First-principles data

Within r²SCAN, In2Hg2Sr(1 1 0) surface in I4/mmm is found to have an E_surf of 0.6 J m⁻².
Within Boltzmann equation in r²SCAN+rVV10, PbSb2Te4 in R-3m is found to have a relative coherence contribution to the lattice thermal conductivity at room temperature (BTE, r2SCAN) of 18.00 %, a max/min LTC anisotropy at room temperature (DFT-r2SCAN + BTE) of 2.34, a minimum principal component of κph(300 K) from the BTE at the r²SCAN level of 0.56 W/m-K, a mean relative phonon linewidth at room temperature (BTE, r2SCAN) of 3.90 % and an average κL at room temperature (BTE, r2SCAN) of 1.06 W/m-K.